According to HSE06, substitutional N on the O site near the interface of SiO2 on the polar faces of Al0.25Ga0.75N (Al0.25Ga0.75N(0001) metal face/a-SiO2 interface 1, 1.1 Å into the SiO2, mixed site with 1 Al and 1 Si bonds) (remark: one site in one model; one charge is only metastable; this method missed its lab check; includes rebonding) has a position of the vertical +3 → +2 level above the top of the valence band of Al0.25Ga0.75N of 1.41 eV, a reorganisation energy released in charge state +2 after vertical charge transition from +3 of 1.59 eV and a ΔQ (+3/+2) of 8.0 amu^½ Å.

At the HSE06 level, V_N near the Al2O3/Al0.25Ga0.75N(0001) interface (in Al0.25Ga0.75N, 0.9 Å from interface 2 (Al0.25Ga0.75N (000-1), N face, against Al2O3), 1 Al + 3 Ga neighbours) (remark: one site in one model; one charge is only metastable; this method missed its lab check) shows a position of the vertical 0 → -1 level above the top of the valence band of Al0.25Ga0.75N of 4.51 eV, a reorganisation energy released in charge state -1 after vertical charge transition from 0 of 0.46 eV, a position of the vertical -1 → 0 level above the top of the valence band of Al0.25Ga0.75N of 3.30 eV, a reorganisation energy released in charge state 0 after vertical charge transition from -1 of 0.75 eV and a ΔQ (0/-1) of 2.5 amu^½ Å.